Computed values

Within r2SCAN with HSE06 band edges, Al replacing Si (Al$_{\mathrm{Si}}$) in Cu2 Mg1 S2 Se2 Si1 in Fmm2 is found to have a transition level ε(0/-) measured from the VBM of 0.14 eV and a transition level ε(0/-) measured down from the CBM of 2.27 eV. An O vacancy (V$_{\mathrm{O}}$) in high-temperature barium germanate (4a position with (x, y, z) = (0.24, 0.1, 0.59)) was studied in DD-RSH-CAM (remark: further charges may be stable), where its transition level ε(2+/0) measured from the VBM equals 4.19 eV and its transition level ε(2+/0) measured down from the CBM equals 3.44 eV. Within HSE06, a N-on-Se antisite (N$_{\mathrm{Se}}$) in La4 N2 Se3 in C2/c (reduced coordinates (0, 0.4, 0.25), position 4e) is found to have a transition level ε(3+/+) measured from the VBM of 0.76 eV, a transition level ε(3+/+) measured down from the CBM of 1.63 eV, a transition level ε(+/-) measured from the VBM of 1.08 eV and a transition level ε(+/-) measured down from the CBM of 1.31 eV. Within r2SCAN+rVV10 with HSE06 band edges, interstitial Ti (Ti$_{\mathrm{i}}$) in Ba2 S4 Ti1 in Pnma (remark: From another starting structure this defect rearranged the whole cell, so a lower form exists, its energies are upper limits, and its levels may be wrong) is found to have a transition level ε(4+/3+) measured from the VBM of 0.54 eV, a transition level ε(4+/3+) measured down from the CBM of 2.42 eV, a transition level ε(3+/2+) measured from the VBM of 1.21 eV, a transition level ε(3+/2+) measured down from the CBM of 1.74 eV, a transition level ε(2+/+) measured from the VBM of 2.07 eV and a transition level ε(2+/+) measured down from the CBM of 0.89 eV.